harmonic transition-state theory on optB88-vdW//rev-vdW-DF2 gives HCOOH* → HCOO* + H*, Ru(0001), 3.1 Me-amd nm⁻² precoverage (1.59 nm² cell, Me-amd: N,N'-dimethylacetamidinate) (remark: the same calculation in rev-vdW-DF2 missed its lab check on clean surfaces' barriers) a log10(k_f/s⁻¹) at 200 °C of 11.9, a log10(k_f/s⁻¹) at 300 °C of 11.9, a log10(k_f/s⁻¹) at 400 °C of 11.9 and a 300 °C reverse rate constant per site at unit coverages, log10(k/s⁻¹) of 4.3.
r²SCAN+rVV10 gives the reaction H* + H* → H2(g) (recombinative desorption) at two top atoms that face each other across a trough (In-H and Sb-H) on InSb (110) surface, otherwise clean (1.80 nm² surface cell) a TS distance between the two H atoms that become bonded of 1.40 angstrom, a d(In–H) at the TS (bond cleaved) of 1.89 angstrom, a d(Sb–H) at the TS (bond cleaved) of 1.85 angstrom and a lower-bound estimate of the transition structure's imaginary frequency of 958 cm^-1.